First-principles data

The reaction La-O + HBr → La-Br + H-O of one molecule with one La-O bond in La2O3 in the amorphous state (for a single typical 2.46 Å bond, target La 7-fold coordinated by O, leaving O 4-fold by La at 104°, 106° and 135° to the bond) was studied in PBE0-D3(BJ) on r2SCAN+rVV10 geometries (remark: a learned potential made the glass; the molecule falls apart with no barrier; the attacked bond doesn't fully break), where its calculated band gap Eg of the simulation cell (Γ point, product) equals 5.74 eV.
Within r2SCAN+rVV10, the reaction B-N + HCl → B-Cl + H-N of one molecule with one B-N bond in amorphous sp²-bonded BN (at one 1.45 Å bond picked for a low transition state, with the attacked B bonded to 3 N, and the leaving N to 3 B at angles of 112° and 115° to the bond) (remark: the glass is a bond-switching model) is found to have a calculated HOMO–LUMO gap at Γ of the initial molecule-free cell of 2.40 eV and a calculated Γ-point electronic gap of the cell in the initial state (molecule in place, not yet reacted) of 2.38 eV.
The reaction Ta-N + HCl → Ta-Cl + H-N of one molecule with one Ta-N bond in Ta3N5 in the amorphous state (for a single typical 2.12 Å bond, target Ta 6-fold coordinated by N, leaving N 4-fold by Ta at 88°, 99° and 171° to the bond) was studied in PBE0-D3(BJ) on r2SCAN+rVV10 geometries (remark: a learned potential made the glass; the molecule splits at another bond first; the attacked bond doesn't fully break), where its calculated band gap Eg of the simulation cell (Γ point, product) equals 2.91 eV.
The reaction Al-O + NH3 → Al-NH2 + H-O of one molecule with one Al-O bond in Al3O3N in the amorphous state (single site selected for low ETS, d(Al–O) = 1.98 Å, attacked Al bonded to 4 O + 1 N, leaving O to 3 Al, ∠Al–O–Al = 89° and 138° from this bond) was studied in PBE0-D3(BJ) on r2SCAN+rVV10 geometries (remark: a learned potential made the glass; the attacked bond doesn't fully break; a higher saddle may lie on the way), where its calculated zone-center band gap of the transition-state supercell equals 5.61 eV.
Within PBE0-D3(BJ) on r2SCAN+rVV10 geometries, the reaction Si-Si + HCl → Si-Cl + H-Si of one molecule with one Si-Si bond in a-Si:H (10% H, H12Si108 cell) (at one 2.43 Å bond picked for a low product, with the attacked Si bonded to 4 Si, and the leaving Si to 4 Si at angles of 62°, 91° and 119° to the bond) (remark: a learned potential made the glass; the molecule falls apart with no barrier) is found to have a calculated band gap Eg of the simulation cell (Γ point, product) of 2.24 eV.
The reaction Si-CH3 + CH3OH → Si-OCH3 + CH4 of one molecule with one Si-CH3 bond in hydrogenated amorphous silicon carbide (SiC:H) with 42% H (modelled as Si40C44H60) (at one 1.89 Å bond picked as typical, with the attacked Si bonded to 4 C, and the leaving C to 3 H and 1 Si at angles of 111°, 111° and 112° to the bond) was studied in PBE0-D3(BJ) on r2SCAN+rVV10 geometries (remark: the glass is a bond-switching model), where its calculated HOMO–LUMO gap at Γ of the initial molecule-free cell equals 4.67 eV, its calculated Γ-point electronic gap of the cell in the initial state (molecule in place, not yet reacted) equals 4.67 eV, its calculated zone-center band gap of the transition-state supercell equals 4.65 eV and its calculated band gap Eg of the simulation cell (Γ point, product) equals 4.67 eV.